Calculated properties

At the optB88-vdW level, a Zr substitutional on La (Zr_La) (14-fold site) in orthorhombic La2In3Al (space group Fmmm, no. 69) (substitution level 1/12) (remark: doubtful: it includes the strain energy of another functional's geometry) shows a ΔE_sub of 1.58 eV.

According to DFT (r2SCAN), a Se substitutional on As (Se_As) (site 3 of 3) in orthorhombic In4Ga4As3Sb5 (space group Pmm2, no. 25) (substitution level 1/6) (remark: doubtful) has a ΔE_sub of 0.00 eV.

At the TM level, a Pb substitutional on Sn (Pb_Sn) (site 2 of 3) in orthorhombic La4GaSn3 (space group Pmm2, no. 25) (substitution level 1/12) (remark: doubtful: it includes the strain energy of another functional's geometry) shows a ΔE_sub of 0.62 eV.

According to optB86b-vdW, a Cl substitutional on Se (Cl_Se) (site 3 of 3) in monoclinic Mg2Zn4S3Se3 (space group Pm, no. 6) (substitution level 1/6) (remark: doubtful: it includes the strain energy of another functional's geometry) has a ΔE_sub of 0.88 eV.

At the hybrid DFT (HSE06) level, a Cd substitutional on Al (Cd_Al) (next to 6 Ni) in trigonal ZrNiCuAl (space group P-3m1, no. 164) (substitution level 1/8) shows a ΔE_sub of 1.77 eV.

At the hybrid DFT (HSE06) level, a Ru substitutional on Ag (Ru_Ag) in tetragonal Ti2Ag (space group I4/mmm, no. 139) (substitution level 1/9) shows a ΔE_sub of -0.79 eV.

According to DFT-PBEsol, a Cu substitutional on Ge (Cu_Ge) in chalcopyrite magnesium germanium arsenide (substitution level 1/10) has a ΔE_sub of 1.97 eV.

According to SevenNet-0 (machine-learned potential), N substituting for O in CaRh3O4 (space group Pm-3n) (1 in 16) has a ΔE_sub of 2.82 eV.

At the SG4 level, a Ge substitutional on Al (Ge_Al) (next to 8 Al and 4 Mg) in orthorhombic MgAl2 (space group Fddd, no. 70) (substitution level 1/16) (remark: doubtful: it includes the strain energy of another functional's geometry) shows a ΔE_sub of -0.09 eV.

At the DFT (r2SCAN) level, a Pt substitutional on Pd (Pt_Pd) in cubic RuPdP (space group F-43m, no. 216) (substitution level 1/8) shows a ΔE_sub of -0.04 eV.

At the r2SCAN+rVV10 level, an Ir substitutional on Rh (Ir_Rh) (next to 12 Rh) in cubic TaRh7 (space group Fm-3m, no. 225) (substitution level 1/28) (remark: doubtful: it includes the strain energy of another functional's geometry) shows a ΔE_sub of -0.14 eV.

At the hybrid DFT (HSE06) level, Sn substituting for Hf in Ca3Hf2TaN6 (space group C2/m) (1 in 6) shows a ΔE_sub of 5.63 eV.